First-principles data

At the r2SCAN+rVV10 level, W_Hf at the 180° domain wall on (100) in polar orthorhombic HfO$_2$ (space group Pca2_1) (unflipped tetragonal distortion, zero polar-layer shift across the wall, q = +2, defect at x = 0, y = 0, z = 0 of the nonpolar parent cell, areal density 1/(51 Å²) on the wall) (remark: not checked against measurements; the fixed cell favours places midway through a step; uncorrected for its images' field, which can attract the wall) shows a binding energy to the wall (positive if they attract) of 0.098 eV.
According to PBEsol on r2SCAN+rVV10 geometries, Al_Hf at the 180° domain wall on (010) in polar orthorhombic HfO$_2$ (space group Pca2_1) (tetragonal-preserving, in-register wall, -1% biaxial strain normal to the polar direction, q=-1, defect at (0, 0, 0) in non-polar parent coordinates, wall area per defect 53 Å²) (remark: not checked against measurements; the wall slides freely from some places; the wall is held partway through a step, so it depends on the defects' spacing; uncorrected for its images' field, which can attract the wall) has a binding energy to the wall (positive if they attract) of 0.247 eV.